{"compound": "ordered Hg0.75Zn0.25S", "space_group": "P-43m", "system": "S interstitial", "method": "r2SCAN+rVV10 with HSE06 band edges", "remark": "further charges may be stable", "unpaired electrons (charge +4)": 0.00, "unpaired electrons (charge +2)": 0.00, "unpaired electrons (charge +1)": 1, "unpaired electrons (charge 0)": 0.00}
{"compound": "ordered MgSe0.5S0.5", "space_group": "R-3m", "system": "vacant Se site", "method": "DFT-HSE06", "remark": "further charges may be stable", "transition level above valence band (+2/+1) [eV]": 2.03, "transition level below conduction band (+2/+1) [eV]": 0.87, "transition level above valence band (+1/0) [eV]": 2.17, "transition level below conduction band (+1/0) [eV]": 0.72}
{"compound": "monoclinic praseodymium aluminum borate", "system": "(001) face, top layer O, then O and Al, from the bulk band edges", "method": "DFT-HSE06", "remark": "4f levels left out", "ionization potential [eV]": 8.66}
{"compound": "AlMgLa3S7", "space_group": "P63", "system": "vacant Mg site, at the chemical potential limit most favorable to the defect", "method": "r2SCAN with HSE06 band edges", "remark": "further charges may be stable", "formation energy with Fermi level in mid gap [eV]": -0.41}